{"formula": "clean NiAl(110)", "case": "C atom (bonded to 2 H, C and Ga; C-C 1.52 Å, C-Ga 2.10 Å; one of 2 alike) of intact adsorbed GaEt3, coverage 1.08 per nm²", "xc": "PBEsol ΔSCF on r2SCAN+rVV10 geometries", "remark": "its lab check passed, but had no case like this; at best metastable, as a reacted form is lower", "EB(C 1s) (EF = 0, calibrated to one experimental line) [eV]": 283.46}
{"formula": "a-In–Ga–Zn–O with cation ratio In:Ga:Zn = 4:1:1", "case": "O atom (neighbours Ga at 1.90 Å (which has 5 O), In at 2.01 Å (5 O), In at 2.07 Å (6 O)), defect-free, quenched sample 3, 1 eV broadening, energy scale calibrated to ZnO's measured peak", "xc": "LAK with a full core hole on r2SCAN geometries", "remark": "not checked against measurements; a learned potential made the glass", "absolute height of the 1st of 2 peaks in the oxygen K-edge absorption spectrum [Mb]": 1.07, "oxygen K-edge photoabsorption cross section at peak 2 of 2 [Mb]": 0.68}
{"formula": "molybdenum", "sg": "Im-3m", "case": "unsupported Ø 0.44 nm nanowire with [100] axial orientation, made, 3 atoms per repeat", "xc": "RPBE on rescaled r2SCAN geometries", "remark": "this method missed its lab check on elements' work functions; partly reconstructed from the ideal cut", "electron work function [eV]": 3.54}
{"formula": "short-circuited TaN(111)/wz-Al0.75Sc0.25N(0001)/TaN(111) heterostructure with each electrode terminated by its Ta plane", "case": "8 cation planes thick, ordered alloy with zigzag chains of the rarer cation, rock-salt TaN strained to fit the film, abrupt single-domain model, at the interface that the polarization points away from", "xc": "r2SCAN+rVV10", "remark": "not checked against measurements; an electrode reconstructed", "interlayer spacing between the last cation layer of the film and the first electrode layer [Å]": 2.59, "first-layer buckling of the electrode [Å]": 0.04, "total Bader charge in the interface-side half of the electrode slab [e/nm²]": 4.27, "mean QTAIM charge of the outermost N atoms in the film [e]": -2.11, "z(outermost N) − z(outermost cations) in the film (z pointing outward) [Å]": 0.58}
{"formula": "oxidation of the Si–Si bond in the silicon cluster model SiH2F–SiH3 by aqueous peracetic acid", "case": "3 further explicit waters, etchant at 1 mol/L, multistep oxidation", "xc": "ωB97M-V/C-PCM//B3LYP-D4", "remark": "this method missed its lab check; the change with temperature is unreliable", "per-bond log10 TST rate (rate in s⁻¹) for 1 M etchant at T = 80 °C": -1.5}
{"formula": "one Br dopant at a first-layer Ru lattice site of the Ru(0001) slab", "case": "Br relaxes off the site", "xc": "rev-vdW-DF2", "remark": "this method missed its lab check on pure metals", "substitutional formation energy E_f (μ_Br from gaseous HBr minus 1/2 H2, μ_Ru from bulk solid Ru) [eV]": -0.60, "segregation energy ΔE_seg referenced to a like site 4.2 Å beneath the surface (negative values favour this site) [eV]": -4.73}
{"formula": "a-HfO2 with a surface OH coverage of 6.7 per nm²", "case": "reaction O-[C4H12NSi]* + HfCp2Cl2 → O-Hf(C5H5)2Cl* + [C4H12NSi]Cl (HfCp2Cl2 = dichlorobis(cyclopentadienyl)hafnium) at a full inhibitor layer of bis(dimethylamino)dimethylsilane (bound by SiMe2(NMe2)2 + H* → SiC4H12N* + C2H7N; 1.7 per nm²), less one molecule per cell,, 1.19 nm² cell, gas at 10 Pa", "xc": "transition-state theory on optB88-vdW//r2SCAN+rVV10", "remark": "not checked against measurements; an unconfirmed saddle; one patch of a glass that a learned potential made; with estimated vibrations", "log10 of the rate constant from the adsorbed state in s⁻¹ at 250 °C": -11.0}
{"formula": "a-In–Ga–Zn–O with cation ratio In:Ga:Zn = 10:1:1", "case": "O atom (bonded to 4 In; 2.96 Å from the defect) at an O vacancy holding two H (charge 0; as two H on metals; the missing O was bonded to 4 In; nearest metals In at 2.1 Å, In at 2.2 Å, In at 2.3 Å, In at 2.3 Å and In at 3.4 Å)", "xc": "DFT (r2SCAN)", "remark": "not checked against measurements; a learned potential made the glass; with the core hole its sign may differ", "initial-state O 1s binding energy relative to the average for oxygen in the defect-free film [eV]": 0.25, "initial-state ΔBE(O 1s) vs. the same atom without the defect [eV]": -0.01}
{"formula": "gaseous GaCl3(C2H4)", "case": "name: trichloro(ethylene)gallium", "xc": "ωB97X-D3(BJ)", "vibrational zero-point energy [eV]": 1.580}
{"formula": "amorphous InGaZnO4 of low density (4.75 g/cm³)", "case": "15 O atoms (those within 4 Å of the defect) at an O vacancy holding one H (charge -1; as H on metal; the missing O was bonded to 3 In; nearest metals In at 1.6 Å, In at 1.9 Å, In at 2.1 Å, Zn at 3.0 Å and Zn at 3.3 Å)", "xc": "DFT (r2SCAN)", "remark": "not checked against measurements; a learned potential made the glass; it may ionize in a larger cell; metals trap two of the electrons, and in HSE06 such forms are almost never as stable as charge +1; without the cell's charged background, about 0.2 eV higher per unit of positive charge", "mean initial-state chemical shift in O 1s binding energy with respect to the same sites in the defect-free host [eV]": -0.28}
{"formula": "Ti(NH2)F3* → Ti(NH2)F2* + F* on N/Ti-terminated TiN(100)", "xc": "RPBE//rev-vdW-DF2", "remark": "this method puts whole depositions too far uphill", "ΔE_rxn (species adsorbed separately) [eV]": 1.07}
{"formula": "V_O defect in amorphous In-Ga-Zn oxide, In/Ga/Zn = 1/3/6", "case": "Fermi level at the conduction band minimum, against ½O2", "xc": "HISS", "remark": "a learned potential made the glass; not checked against measurements; some of its traps are shallow in r2SCAN, and may ionise in a larger cell", "site-to-site standard deviation of the formation energy in charge state 0 [eV]": 0.32}
{"formula": "wet chemical oxidation of the Ge-Si bond in SiGe (cluster model GeH3-SiH3) by aqueous H2O2", "case": "3 further explicit waters, etchant at 1 mol/L, an alternative to the lowest path found, one-step oxidation", "xc": "LC-ωPBE-D3(BJ)/SMD//B3LYP-D4", "remark": "this method missed its lab check; ωB97M-V's barriers for Ge and SiGe are far above those from measured etch rates", "Gibbs energy of activation at 25 °C taken as the largest increase from the reactants or any preceding minimum [kJ mol⁻¹]": 160.5}
{"formula": "gas-phase dissociation HfMeCl2⁻ → HfMeCl + Cl⁻", "xc": "ωB97M-V//ωB97X-D3(BJ)", "remark": "not checked against measurements", "ΔE_diss(0 K) [eV]": 2.67}
{"formula": "β-Si3N4(0001) with 6.0 OH/nm² and 6.0 NH/nm²", "case": "reaction O-H* + Mo(NtBu)2(NMe2)2 → O-Mo(NtBu)2(NMe2)* + HNMe2 (Mo(NtBu)2(NMe2)2 = bis(tert-butylimido)bis(dimethylamido)molybdenum), 1.50 nm² cell, gas at 10 Pa", "xc": "transition-state theory on rev-vdW-DF2//r2SCAN+rVV10", "remark": "this method missed its lab check on sticking probabilities; a lower path may exist; the saddle may be that of another motion; the slab has a lower form", "Arrhenius Ea of the reaction from the adsorbed state at 250 °C [eV]": 0.10, "log10 of the rate constant from the adsorbed state in s⁻¹ at 250 °C": 10.8, "log10 of the backward rate constant (s⁻¹) at 250 °C": 10.4, "log10 of the reactive sticking coefficient at 250 °C": -0.9}
{"formula": "initially clean α-Al2O3(0001) surface after adsorption of 0.7 HBr molecules per nm²", "case": "reaction HBr(g) → HBr(surface, split or whole), 1.37 nm² cell", "xc": "rev-vdW-DF2//r2SCAN+rVV10", "remark": "not checked against measurements", "mean reaction energy between zero coverage and this coverage [eV]": -2.06}
{"formula": "La-substituted wurtzite AlN (8.33% of all cation sites) with neighboring c-plane cation layers filled one by one", "case": "stress-free, Al44La4N48 cell", "xc": "DFT (LDA)", "clamped static relative permittivity perpendicular to the c axis": 10.12, "static dielectric constant parallel to c at constant strain, ε∥^S": 11.49}
{"formula": "amorphous In-Ga-Zn oxide (In:Ga:Zn = 3:1:1)", "case": "O atom (neighbours Ga at 1.87 Å (which has 4 O), Zn at 1.92 Å (4 O), In at 2.10 Å (5 O), Zn at 2.31 Å (4 O)), defect-free, quenched sample 3, 1 eV broadening, energy scale calibrated to ZnO's measured peak", "xc": "r2SCAN with half a core hole", "remark": "not checked against measurements; a learned potential made the glass", "absolute height of the 1st of 3 peaks in the oxygen K-edge absorption spectrum [Mb]": 1.27, "oxygen K-edge photoabsorption cross section at peak 2 of 3 [Mb]": 1.06, "O K-edge XANES intensity at the top of peak 3 of 3 (as a cross section) [Mb]": 0.51}
{"formula": "reaction Rh(acac)(CO)2* → Rh(acac)(CO)* + CO* on Rh(111) precovered with 1.3 acac per nm²", "case": "1.57 nm² cell, acac: acetylacetonate", "xc": "optB88-vdW//rev-vdW-DF2", "remark": "the same calculation in rev-vdW-DF2 missed its lab check on clean surfaces' barriers", "activation barrier relative to the adsorbed reactant [eV]": 0.40, "apparent activation energy relative to the gas-phase reactant [eV]": -2.90, "TS energy shift, covered minus clean surface, gas-referenced [eV]": 0.13}
{"formula": "amorphous In-Ga-Zn oxide (In:Ga:Zn = 4:2:3)", "case": "In atom (with a share of the trapped electrons; neighbours O at 2.12, 2.20, 2.21, 2.23 and 2.29 Å; nearest metal In at 2.81 Å; 2.09 Å from the defect) at an O vacancy (charge 0; the missing O was bonded to 3 In; nearest metals In at 1.5 Å, In at 2.1 Å, In at 2.5 Å, Zn at 2.8 Å and Zn at 3.3 Å)", "xc": "DFT (r2SCAN)", "remark": "such values missed their lab check, which had only other elements; a learned potential made the glass; the sign means little, as η is near 1", "QCC C_Q for In-115 [MHz]": -85, "electric-field-gradient (EFG) asymmetry η": 0.87}
{"formula": "lead zirconate", "sg": "Pbam", "case": "Mg_Zr center", "xc": "DFT (r2SCAN)", "remark": "this charge state isn't settled", "nearest-neighbor Mg-O distance (charge state 0) [Å]": 2.05, "off-centre displacement of the Mg atom at charge 0 [Å]": 0.11, "nearest-neighbor Mg-O distance (charge state -2) [Å]": 2.08, "off-centre displacement of the Mg atom at charge -2 [Å]": 0.02}
{"formula": "aqueous half-reaction [Co(C2H4NO2)(H2O)4]²⁺ + e⁻ ⇌ [Co(C2H4NO2)(H2O)4]⁺", "case": "ligand, in any protonation state: glycinate", "xc": "ωB97M-V/SMD//B3LYP-D4 with no outer waters and a literature proton hydration energy", "remark": "this method missed its lab check; the method's mean absolute error on like measurements is 0.49 V", "standard reduction potential E° versus the standard hydrogen electrode [V]": 1.87}
{"formula": "amorphous In-Ga-Zn oxide (In:Ga:Zn = 1:1:2)", "case": "O atom (neighbours Ga at 1.84 Å (which has 5 O), Zn at 1.96 Å (4 O), In at 2.09 Å (6 O)), defect-free, quenched sample 1, 1 eV broadening, energy scale calibrated to ZnO's measured peak", "xc": "LAK with a full core hole on r2SCAN geometries", "remark": "not checked against measurements; a learned potential made the glass", "absolute height of the 1st of 2 peaks in the oxygen K-edge absorption spectrum [Mb]": 1.23, "oxygen K-edge photoabsorption cross section at peak 2 of 2 [Mb]": 0.87}
{"formula": "bixbyite indium oxide", "sg": "Ia-3", "case": "Bi_In center, on the In site with 6 O neighbours at a mean 2.19 Å, net spin 1 μB at charge +1 and 0 μB at charge 0", "xc": "hybrid DFT (HSE06)", "remark": "from an extrapolated curve; such barriers missed their lab check, and real ones can be far lower", "electron capture barrier Eb (classical, CCD, initial charge state q = +1) [eV]": 0.01}
{"formula": "OH-terminated amorphous SiO2 (4.1 OH/nm²)", "case": "reaction OH* + MeSO3H → O3SMe* + H2O (surface group's replacement), 1.45 nm² cell", "xc": "rev-vdW-DF2//r2SCAN+rVV10", "remark": "not checked against measurements; one patch of a glass that a learned potential made", "adsorption energy prior to reaction, negative for binding [eV]": -1.07, "reaction energy from separated reactants to separated products [eV]": -0.37, "reaction energy at the most stable site found, from separated reactants to separated products [eV]": -0.40, "pre-desorption reaction energy, from separated reactants to adsorbed products [eV]": -0.88, "energy cost of desorbing the gaseous product from the surface [eV]": 0.51}
{"formula": "adsorbed HCl on the Si-terminated (011) facet of IrSi (axes chosen so that b < a < c)", "xc": "RPBE//rev-vdW-DF2", "remark": "the same calculation in rev-vdW-DF2 missed its lab check", "adsorption energy, with more negative values meaning stronger binding [eV]": 0.00}
{"formula": "elementary step CNH* + * → NH* + C* on Co(0001)", "xc": "harmonic transition-state theory on rev-vdW-DF2", "remark": "this method missed its lab check on barriers", "log10 kf(200 °C) in s⁻¹": -0.8, "log10 kf(300 °C) in s⁻¹": 1.3, "log10 kf(400 °C) in s⁻¹": 2.9, "log10 kb (s⁻¹ per site, unit coverages) at 300 °C": 0.5}
{"formula": "amorphous InGaO_x (In/Ga = 2/1)", "case": "O atom (bonded to 3 In at 2.09 to 2.15 Å), defect-free, quenched sample 1", "xc": "HSE06 on r2SCAN geometries", "remark": "such values missed their lab check; a learned potential made the glass", "¹⁷O QCC (C_Q) [MHz]": 5.30}
{"formula": "perovskite CaTiO3 with 1 Zr for Ti in 8 formula units", "case": "stress-free, space group P1, pseudocubic axes a ≤ b ≤ c", "xc": "DFT (PBEsol)", "remark": "not checked against measurements", "lattice constant a [Å]": 3.821, "cell length b [Å]": 3.836, "length of lattice vector c [Å]": 3.841, "volume per f.u. [Å³]": 56.29, "mean bridging-anion bond angle between neighbouring octahedra [°]": 152.2, "max(abs(α − 90°), abs(β − 90°), abs(γ − 90°)) [°]": 1.3}
{"formula": "clean Si(001)-(2×1) apart from the reaction site", "case": "reaction F* + H* → HF(g) (recombinative desorption) at the two atoms of one dimer (Ge-F and Ge-H), 2.36 nm² cell", "xc": "RPBE//r2SCAN+rVV10", "remark": "r2SCAN+rVV10 missed its lab check on barriers", "Ea [eV]": 1.57, "ΔE‡_rev (adsorbed products) [eV]": 0.53}
{"formula": "aqueous conversion of [Zn(C4H2O4)(H2O)5] (octahedral, singlet, ligand bound by 1 carboxyl O) to [Zn(C4H2O4)(H2O)3] (trigonal bipyramidal, singlet, ligand bound by 2 carboxyl O)", "case": "balanced by liquid water; ligand, in any protonation state: maleate", "xc": "LC-ωPBE-D3(BJ)/SMD//B3LYP-D4 with no outer waters", "remark": "not checked against measurements", "ΔG°(25 °C) [kJ mol⁻¹]": -14.1}
{"formula": "BaCu", "sg": "P63/mmc", "case": "r2SCAN structure", "xc": "HSE06 + Boltzmann transport with a constant mean free path", "remark": "the same calculation in r2SCAN missed its lab check; without dispersion, so weakly bound layers or chains may lie too far apart; a component's sign depends on the scattering that is assumed", "weak-field ordinary Hall coefficient at 295 K with the magnetic field along the a axis [×10⁻¹⁰ m³/C]": -5.05, "low-field ordinary Hall coefficient RH at 295 K for B ∥ c [×10⁻¹⁰ m³/C]": -0.712, "orientationally averaged weak-field ordinary Hall coefficient at 295 K [×10⁻¹⁰ m³/C]": -3.61}